[DFT (PBE)] NbZr3N4 (Cmmm), +4.5% shear strain between [001] and [100]: density of states within about 0.2 eV of the Fermi level = 0.396 states/eV per atom, energy relative to the unstrained cell = 16.73 meV/atom, shear stress = 10.15 GPa
[DFT-LDA] Fe4CoMn2Ni (R3m): density of states within about 0.2 eV of the Fermi level = 1.633 states/eV per atom, spin polarisation near the Fermi level = 10.69 %, largest spin moment on one atom = 2.063 μB
[r2SCAN meta-GGA] Cu3Au-type AuAg3: density of states within about 0.2 eV of the Fermi level = 0.258 states/eV per atom
[DFT (PBEsol)] Y2RhZn (P4/mmm), +3% biaxial strain in the (001) plane (remark: doubtful): density of states within about 0.2 eV of the Fermi level = 0.711 states/eV per atom, mean Fermi velocity = 4.648 10⁵ m/s, energy relative to the unstrained cell = 14.05 meV/atom